DFT results

KHIBr (space group Pm)
functional: r2SCAN+rVV10
calculated band gap of the monolayer: 3.80 eV

ZrSb (space group Cmcm), (001) surface, ending in Sb over Zr
functional: DFT (r2SCAN)
isotropic surface stress f (tensile positive): 2.4 N/m

SrGa2O4 (space group P2_1/c), Li incorporated on the Sr sublattice (LiSr), 4e Wyckoff site, (x, y, z) = (0.46, 0.74, 0.15)
functional: r2SCAN with HSE06 band edges
ε(−/0) − E_v: 1.70 eV
E_c − ε(−/0): 3.24 eV

Cd4Te3S (space group Pmm2), N incorporated on the S sublattice (NS)
functional: hybrid DFT (HSE06)
ε(−/0) − E_v: 0.04 eV
E_c − ε(−/0): 1.31 eV

LiBO2 (space group I-42d), interstitial H (H_i)
functional: hybrid DFT (HSE06)
ε(−/+) − E_v: 5.17 eV
E_c − ε(−/+): 4.05 eV

α-Al2O3, defect pair of Mg incorporated on the Al sublattice and Ti incorporated on the Al sublattice (MgAl–TiAl)
functional: hybrid DFT (HSE06)
binding energy of the complex (Mg_Al⁰ + Ti_Al⁺ ⇌ (Mg_Al-Ti_Al)⁺, positive means attraction): 0.20 eV
binding energy of the complex (Mg_Al⁻ + Ti_Al⁺ ⇌ (Mg_Al-Ti_Al)⁰, positive means attraction): 0.57 eV
binding energy of the complex (Mg_Al⁻ + Ti_Al⁰ ⇌ (Mg_Al-Ti_Al)⁻, positive means attraction): 0.10 eV
binding energy of the complex (Mg_Al⁻ + Ti_Al⁻ ⇌ (Mg_Al-Ti_Al)²⁻, positive means attraction): -0.46 eV

La4SiO8 (space group Pnma), Cr incorporated on the La sublattice (CrLa), Wyck. 4c, x/a = 0.01, y/b = 0.25, z/c = 0.01
functional: r2SCAN with HSE06 band edges
no. of unpaired e⁻ (charge +3): 0.00
no. of unpaired e⁻ (charge +2): 1
no. of unpaired e⁻ (charge +1): 2
no. of unpaired e⁻ (charge 0): 3
no. of unpaired e⁻ (charge -1): 4

ZnAlSbTe (space group R3m), F incorporated on the Te sublattice (FTe)
functional: r2SCAN+rVV10 with HSE06 band edges
no-phonon line energy for hole trapping by the defect in charge state -3: 1.73 eV
relaxation energy E_rel (hole capture, initial charge -3): 0.24 eV
⟨ħω⟩ (h⁺ capture, initial q = -3): 24 meV
HR factor S, lower limit (h⁺ capture, charge state -3): 10.2
classical activation energy for non-radiative capture of a hole by the defect with charge -3: 2.27 eV
E_em (radiative h⁺ capture, initial charge -3): 1.49 eV

tetragonal Mg2TiO4(001) slab, outermost layer a half layer of Mg, subsurface O, from the bulk band edges
functional: hybrid DFT (HSE06)
VBM depth below vacuum: 7.23 eV

EuCr2As2 (space group I4/mmm), (103) surface, ending in Cr over As
functional: DFT (r2SCAN)
outward displacement of the outermost Cr atoms relative to the slab centre: -0.14 Å

BaZnF4(110) slab (space group Cmc2_1), outermost layer F, subsurface Ba
functional: DFT (r2SCAN)
E_SS − E_V (filled surface states): 0.11 eV
isotropic surface stress f (tensile positive): 0.3 N/m

Ba2PdGa10(101) slab (space group I4/mmm), outermost layer Ga, subsurface Ga, Ga, Ga and Ba
functional: DFT (r2SCAN)
workfunction: 3.84 eV

Cs2NaCoCl6 (space group Immm)
functional: r2SCAN+U+rVV10
average volume per atom: 26.7 Å³/atom

famatinite-type Cu3AsSe4(001) slab, outermost layer a half layer of Cu, subsurface 2 Se
functional: DFT (r2SCAN)
isotropic surface stress f (tensile positive): 0.2 N/m

ZrPtGe (space group Pnma), Ga as a dilute alloying solute
functional: DFT (r2SCAN)
remark: it replaces Ge; with a chemical potential of -0.78 eV for the replaced atom
solution enthalpy referenced to the pure solute element: -0.63 eV

Ga2Te5 (space group Cc)
functional: r2SCAN+rVV10
layer exfoliation energy: 18.2 meV/Å²
E_exfol/atom: 87 meV/atom
single-layer ionization energy (IE): 5.14 eV
χ (monolayer): 3.99 eV

BaScP (space group P4/nmm)
functional: r2SCAN+rVV10
total magnetic moment per atom: 0.03 μB/atom

Y2MgSe4 (space group Fd-3m), vacant Mg site (VMg)
functional: r2SCAN+rVV10 with HSE06 band edges
no. of unpaired e⁻ (charge -1): 1
no. of unpaired e⁻ (charge -2): 0.00

Hf3Zr3GaSb2(10-10) slab (space group P-62m), outermost layer Zr, subsurface Sb
functional: DFT (r2SCAN)
outward displacement of the outermost Zr atoms relative to the slab centre: -0.27 Å

Li7Sn2(110) slab (space group Cmmm), outermost layer a half layer of Li, subsurface 2 Li
functional: DFT (r2SCAN)
workfunction: 2.78 eV

ZrTi4N(001) slab (space group C2/c), outermost layer a half layer of Zr, subsurface Ti
functional: DFT (r2SCAN)
γ_surf: 2.35 J m⁻²

Sr2Cu3O4Cl2 (space group I4/mmm), (112) surface, ending in Cu2O2 over Sr, from the bulk band edges
functional: DFT (r2SCAN)
VBM depth below vacuum: 4.43 eV

In8As7P (space group F-43m), As on the P site (AsP), in the growth limit that most favours this defect
functional: r2SCAN+rVV10 with HSE06 band edges
charge-state 0 formation energy (E_F at the VB maximum): -0.05 eV

SrLaGaO4 (space group I4mm), Fe incorporated on the Ga sublattice (FeGa)
functional: r2SCAN with HSE06 band edges
remark: further charges may be stable
no. of unpaired e⁻ (charge +2): 3
no. of unpaired e⁻ (charge 0): 5
no. of unpaired e⁻ (charge -1): 4

Rb4CdBr6 (space group R-3c), (10-11) surface, ending in half a plane of Cd over Br, from the bulk band edges
functional: r2SCAN+rVV10
electron affinity (EA): 3.26 eV

apatite-type Sr5V3O12F, Cl incorporated on the O sublattice (Cl_O), lattice site 12i, frac. coords [0.09, 0.34, 0.57]
functional: r2SCAN with HSE06 band edges
remark: further charges may be stable
no-phonon line energy for hole trapping by the defect in charge state 0: 3.65 eV
relaxation energy E_rel (hole capture, initial charge 0): 1.14 eV
⟨ħω⟩ (h⁺ capture, initial q = 0): 70 meV
HR factor S, lower limit (h⁺ capture, charge state 0): 16.4
classical activation energy for non-radiative capture of a hole by the defect with charge 0: 1.37 eV
E_em (radiative h⁺ capture, initial charge 0): 2.51 eV

Zn(InxAl1−x)2Te4 (x = 0.75) (space group I-4), random solid solution
functional: r2SCAN+rVV10
average first-neighbour In–Te interatomic distance: 2.80 Å
average first-neighbour Al–Te interatomic distance: 2.64 Å

NiSbS (space group P213), Ni and Sb on each other's sites, charge: 0
functional: DFT (r2SCAN)
defect formation energy E_form of a closely spaced antisite pair: 3.66 eV

AcSF (space group P4/nmm), N incorporated on the S sublattice (NS)
functional: hybrid DFT (HSE06)
remark: further charges may be stable
ε(2+/3+) − E_v: 0.16 eV
E_c − ε(2+/3+): 2.75 eV
ε(+/2+) − E_v: 1.45 eV
E_c − ε(+/2+): 1.46 eV
ε(−/+) − E_v: 1.60 eV
E_c − ε(−/+): 1.32 eV

Pd2US4 (space group I41/a), (101) surface, ending in S over 3 Pd, from the bulk band edges
functional: hybrid DFT (HSE06)
VBM depth below vacuum: 6.20 eV

CrTaF6(101) slab (space group I4/mmm), outermost layer 2 F, subsurface F, from the bulk band edges
functional: DFT (r2SCAN)
VBM depth below vacuum: 4.76 eV

RbCrI3(100) slab (space group C2/c), outermost layer I, subsurface Rb
functional: r2SCAN+U+rVV10
γ_surf: 0.16 J m⁻²